HSE06 hybrid DFT run on Ga2 O12 Se4 Sr1 [No. 2] finished: volume = 13.9 Å³/atom